We ran MACE-MPA-0 (machine-learned potential) on germanium replacing silicon in ZnAg₂SiTe₄ (I4̄2m) (substitution level 1/5) and found that its substitution energy E_sub is -0.02 eV. When Zn substituting for Ga (site 1 of 4) in Ga4N2PAs (Pm) (1 in 16) is calculated with SevenNet-0 (machine-learned potential), the substitution energy E_sub is 0.24 eV. We ran r2SCAN on palladium replacing nickel in D011 Al₃Ni (substitution level 1/8) and found that its substitution energy E_sub is -0.16 eV. When arsenic replacing silicon (site 1 of 2) in keatite (SiO₂) (substitution level 1/12) is calculated with PBEsol, the substitution energy E_sub is 6.50 eV.